Within PET-OMat-S (machine-learned potential), the point defect N_i^{0} in In5BN6 [Cm, no. 8] (36-atom supercell, referenced to the pure elements) is found to have an energy of formation of 1.99 eV.

Within r²SCAN, a neutral Rb-on-Cs antisite in CsRbH2 [R-3m] (28-atom cell) is found to have a computed largest eigenvalue gap in the neighborhood of the Fermi level of 2.869 eV and a computed energy gap between occupied and unoccupied states of 2.869 eV.

NaK2Cl3(11-20) surface [P-3m1, no. 164] (t_film = 6.5 Å) was studied in HSE06@PBE, where its computed bandgap equals 5.37 eV.

Within GGA-PBEsol, a neutral N vacancy (next to 3 Hf and 3 Nb) in Hf3ZrNb4N8 [P-6m2] (32-atom cell, from the pure elements) is found to have an energy of formation of 3.15 eV.

Within GGA-PBE, GaAgCa2(010) surface [Amm2, no. 38] (t_film = 8.2 Å) is found to have a mean density of states in a window of roughly ±0.2 eV centred on EF of 0.828 states/eV per atom.

The point defect P_Se in a sheet of PtSSe (1-in-12 replacement) was studied in GGA-PBE (remark: doubtful: it includes the strain energy of another functional's geometry), where its substitution energy E_sub equals 0.85 eV.

The point defect F_i^{0} in rock-salt lead monoselenide [Fm-3m, no. 225] (Se-rich environment, 32 atoms per supercell) was studied in GGA-PBE, where its energy of formation equals -1.73 eV.

The point defect Sb_In^{0} (site 1 of 2) in indium monoantimonide [Cmcm, no. 63] (24-site supercell) was studied in GGA-PBE, where its mean density of states in a window of roughly ±0.4 eV centred on EF equals 0.439 states/eV per atom.

Within rev-vdW-DF2, niobium(IV) sulfide [P6_3/mmc, no. 194] (remark: doubtful) is found to have a mean density of states in a window of roughly ±0.4 eV centred on EF of 0.681 states/eV per atom.

zinc-blende SiGe [F-43m, no. 216] was studied in GFN1-xTB (tight binding), where its incompressibility equals 76 GPa.

CaBe2As2 [P-3m1] was studied in WC, where its computed bandgap equals 0.59 eV.

Within rVV10, the point defect Bi_Sb^{0} in GeBiSbTe4 [R3m, no. 160] (28-site supercell) is found to have a mean outward NN displacement Δr around the defect of 0.043 Å and a maximum atomic displacement in the host lattice of 0.098 Å.

AlInP2 [Pmc2_1, no. 26] was studied in GGA-PBEsol, where its volume per atom equals 22.7 Å3/atom.

A freestanding sheet of In2SeS [R3m, no. 160] (1 ML) was studied in rVV10, where its electron effective mass m* equals 0.20 m0.

Within GGA-PBEsol, the (010) surface of Tl2BiSbSe4 [C2/m] (10.5 Å film) is found to have an avg. NN distance rNN of 2.874 Å, a height difference between the highest and lowest nuclei in the film of 8.495 Å and a smallest interatomic separation of 2.698 Å.

Within GGA-PBE, AlScN2 [P4/mmm, no. 123] ((001) biaxial strain, ε∥ = +2%) is found to have an a-axis length of 3.124 Å and a c-axis lattice parameter of 4.293 Å.